## Si-H cleavage reaction between the HF$_{2}$⁻ anion and SiGe in aqueous media (cluster model: Si(GeH$_{3}$)$_{3}$-H), 3 extra explicit H2O, [etchant] = 1 M, associative pathway
ωB97M-V/C-PCM//B3LYP-D4 results
remark: this method missed its lab check
relative Gibbs energy of the pre-reactive complex (25 °C, separated reactants as zero): 42.8 kJ/mol
first transition-state Gibbs energy referenced to infinitely separated reactants (silicon–fluorine bond formation and 2 hydrogen transfers, 25 °C): 74.4 kJ/mol
G(adduct intermediate) − G(separated reactants) at 25 °C: 59.3 kJ/mol
ΔG(separated reactants → TS2) for Si–H bond cleavage with transfer of H at 25 °C: 93.4 kJ/mol
ΔG$_{PC}$ relative to isolated reactants (T = 25 °C): -36.8 kJ/mol

## fully NH-covered TiN(111), with NH on the N sites that continue the bulk lattice, surface N atom (bonded to H and 3 Ti, and to Hf of the adsorbate; 0.1 Å above the adsorbate-free surface's top heavy atom; one of 2 alike) beside the adsorbed product of the step N-H* + HfCl4 → N-HfCl3* + HCl, coverage = 1.08/nm2
r2SCAN+rVV10 results
remark: an idealized termination; the product may have lower forms
bond distance R(N–H): 1.02 Å
minimum bond distance r$_{min}$(N–Ti): 2.08 Å
length of the longest nitrogen–titanium bond: 2.17 Å
interatomic distance of the N-Hf bond (substrate to adsorbate): 2.29 Å